First-principles data

| Compound | Symmetry | Functional | Remark | Result |
|---|---|---|---|---|
| CdTlPSe | #160 | GAM | - | G$_H$ 19.41 GPa; Young's modulus E in the Hill approximation 49.76 GPa; stiffness matrix element C11 69.42 GPa; stiffness matrix element C12 24.53 GPa; stiffness matrix element C13 20.16 GPa; stiffness matrix element C33 74.12 GPa |
| SrB$_2$SiO$_6$ | #148 | DFT (PBEsol) | - | G$_H$ 67.37 GPa; Young's modulus E in the Hill approximation 173.8 GPa; stiffness matrix element C11 346.7 GPa; stiffness matrix element C12 85.02 GPa; stiffness matrix element C13 85.73 GPa |
| W2Ir3Zn | P4/mmm | PET-OMat-S (machine-learned potential) | - | G$_H$ 138.8 GPa; Young's modulus E in the Hill approximation 354.2 GPa; stiffness matrix element C11 517.9 GPa; stiffness matrix element C12 116.3 GPa; stiffness matrix element C13 185.5 GPa; stiffness matrix element C33 368.6 GPa |
| CdCu$_4$S$_4$Se | #160 | PET-MAD-S 1.6 (machine-learned potential) | - | G$_H$ 16.87 GPa; Young's modulus E in the Hill approximation 47.24 GPa; stiffness matrix element C11 98.37 GPa; stiffness matrix element C12 68.76 GPa; stiffness matrix element C13 62.47 GPa; stiffness matrix element C33 126.2 GPa |
| Cu$_2$Al$_2$Se$_3$S | #5 | SevenNet-0 (machine-learned potential) | - | G$_H$ 24.75 GPa; Young's modulus E in the Hill approximation 66.02 GPa; highest Γ-point phonon frequency of the simulation cell 377.1 cm⁻¹; ΔH$_{mix}$ relative to CuAlSe$_2$ (I$\bar{4}$2d) and CuAlS$_2$ (I$\bar{4}$2d) 4.792 meV/atom; Poisson's ratio (Voigt–Reuss–Hill average) 0.334; polycrystalline longitudinal sound velocity 4.752 km/s |
| Sr$_3$ZnAl$_3$Si$_2$ | #189 | DFT (PBEsol) | - | G$_H$ 35.60 GPa; Young's modulus E in the Hill approximation 87.86 GPa; stiffness matrix element C11 89.31 GPa; stiffness matrix element C12 37.64 GPa; stiffness matrix element C13 35.10 GPa; stiffness matrix element C33 101.7 GPa |
| HfSe$_2$Br$_2$ | #12 | PET-OMAD-S+D3(BJ) (machine-learned potential) | - | G$_H$ 20.78 GPa; Young's modulus E in the Hill approximation 50.74 GPa; Poisson's ratio (Voigt–Reuss–Hill average) 0.221 |
| W$_3$Mo$_5$ | #99 | PET-MAD-S 1.6 (machine-learned potential) | - | G$_H$ 104.9 GPa; Young's modulus E in the Hill approximation 268.3 GPa; stiffness matrix element C11 345.7 GPa; stiffness matrix element C12 129.0 GPa; stiffness matrix element C13 130.9 GPa; stiffness matrix element C33 347.6 GPa |
| In$_2$AlNAs$_2$ | #119 | PET-OMat-S (machine-learned potential) | - | G$_H$ 34.40 GPa; Young's modulus E in the Hill approximation 88.59 GPa; stiffness matrix element C11 131.4 GPa; stiffness matrix element C12 30.84 GPa; stiffness matrix element C13 51.18 GPa; stiffness matrix element C33 98.27 GPa |
| Cs$_2$LiRhCl$_6$ | #164 | optB88-vdW | - | G$_H$ 10.09 GPa; Young's modulus E in the Hill approximation 25.80 GPa; stiffness matrix element C11 37.26 GPa; stiffness matrix element C12 12.98 GPa; stiffness matrix element C13 7.55 GPa |
| Sc$_2$HfAlC | #123 | MACE-MPA-0 (machine-learned potential) | - | G$_H$ 87.78 GPa; Young's modulus E in the Hill approximation 209.6 GPa; stiffness matrix element C11 204.8 GPa; stiffness matrix element C12 54.77 GPa; stiffness matrix element C13 58.96 GPa; stiffness matrix element C33 283.2 GPa |
| Ag$_2$CdSnSe$_2$S$_2$ | #6 | DFT (PBEsol) | - | G$_H$ 11.54 GPa; Young's modulus E in the Hill approximation 32.31 GPa; highest Γ-point phonon frequency of the simulation cell 291.6 cm⁻¹; ΔH$_{mix}$ relative to Ag$_2$CdSnS$_4$ (Pm) and Ag$_2$CdSnSe$_4$ (Pm) 9.706 meV/atom; Poisson's ratio (Voigt–Reuss–Hill average) 0.400; polycrystalline longitudinal sound velocity 3.560 km/s |
| Ba$_2$SrMoO$_6$ | #225 | PET-MAD-S 1.6+D3(BJ) (machine-learned potential) | - | G$_H$ 361.1 GPa; Young's modulus E in the Hill approximation 277.3 GPa; stiffness matrix element C11 494.6 GPa; stiffness matrix element C12 -185.2 GPa; stiffness matrix element C44 376.0 GPa; Poisson's ratio (Voigt–Reuss–Hill average) -0.616 |
| PtHgF6 | R-3 | DFT (PBEsol) | - | G$_H$ 10.74 GPa; Young's modulus E in the Hill approximation 28.62 GPa; stiffness matrix element C11 38.80 GPa; stiffness matrix element C12 15.34 GPa; stiffness matrix element C13 27.36 GPa |
| RuPdZn$_2$ | #225 | MACE-MPA-0 (machine-learned potential) | - | G$_H$ 63.35 GPa; Young's modulus E in the Hill approximation 165.8 GPa; stiffness matrix element C11 194.4 GPa; stiffness matrix element C12 119.2 GPa; stiffness matrix element C44 89.85 GPa; Poisson's ratio (Voigt–Reuss–Hill average) 0.308 |
| Ta$_4$Zr$_2$C$_3$ | #157 | SevenNet-l3i5 (machine-learned potential) | doubtful: the cell is unstable against strain in DFT | G$_H$ 82.66 GPa; Young's modulus E in the Hill approximation 218.3 GPa; stiffness matrix element C11 339.3 GPa; stiffness matrix element C12 127.9 GPa; stiffness matrix element C13 137.5 GPa; stiffness matrix element C33 339.0 GPa |
| Ta$_2$AlCo$_5$ | #21 | EAM (force field) | - | G$_H$ 50.30 GPa; Young's modulus E in the Hill approximation 138.6 GPa; highest Γ-point phonon frequency of the simulation cell 342.1 cm⁻¹; ΔH$_{mix}$ relative to TaAl$_3$ (I4/mmm) and TaCo$_3$ (I4/mmm) 14.87 meV/atom; Poisson's ratio (Voigt–Reuss–Hill average) 0.378; polycrystalline longitudinal sound velocity 4.838 km/s |
| CaPdAs2O6 | R3 | MACE-MPA-0 (machine-learned potential) | - | G$_H$ 21.63 GPa; Young's modulus E in the Hill approximation 58.33 GPa; stiffness matrix element C11 114.7 GPa; stiffness matrix element C12 58.96 GPa; stiffness matrix element C13 40.63 GPa; stiffness matrix element C33 82.08 GPa |
| beryllium selenide (BeSe) | #136 | PET-OMAD-S (machine-learned potential) | - | G$_H$ 39.38 GPa; Young's modulus E in the Hill approximation 100.3 GPa; stiffness matrix element C11 118.2 GPa; stiffness matrix element C12 49.87 GPa; stiffness matrix element C13 43.54 GPa; stiffness matrix element C33 154.9 GPa |
| CsYCdI$_6$ | #149 | DFT (PBEsol) | - | G$_H$ 3.38 GPa; Young's modulus E in the Hill approximation 9.14 GPa; stiffness matrix element C11 18.45 GPa; stiffness matrix element C12 9.01 GPa; stiffness matrix element C13 8.23 GPa |
| Ca$_2$La$_4$PdPt$_5$ | #139 | PET-OMat-S (machine-learned potential) | - | G$_H$ 22.61 GPa; Young's modulus E in the Hill approximation 61.22 GPa; highest Γ-point phonon frequency of the simulation cell 195.8 cm⁻¹; ΔH$_{mix}$ relative to CaLa$_2$Pd$_3$ (P4/mmm) and CaLa$_2$Pt$_3$ (P4/mmm) -2.002 meV/atom; Poisson's ratio (Voigt–Reuss–Hill average) 0.354; polycrystalline longitudinal sound velocity 3.166 km/s |
| Mg4AgAl | I422 | PET-OMAD-S (machine-learned potential) | - | G$_H$ 18.67 GPa; Young's modulus E in the Hill approximation 49.84 GPa; stiffness matrix element C11 62.93 GPa; stiffness matrix element C12 48.27 GPa; stiffness matrix element C13 34.21 GPa; stiffness matrix element C33 96.37 GPa |
| Mg3VO4 | P2/c | DFT (PBEsol) | - | G$_H$ 109.0 GPa; Young's modulus E in the Hill approximation 268.6 GPa; largest single-site spin moment (m$_{max}$) 2.012 μB; Poisson's ratio (Voigt–Reuss–Hill average) 0.232; polycrystalline longitudinal sound velocity 8.650 km/s |
| MgLa$_2$YN | #123 | SevenNet-l3i5 (machine-learned potential) | - | G$_H$ 19.18 GPa; Young's modulus E in the Hill approximation 51.08 GPa; stiffness matrix element C11 114.2 GPa; stiffness matrix element C12 38.61 GPa; stiffness matrix element C13 40.76 GPa; stiffness matrix element C33 44.40 GPa |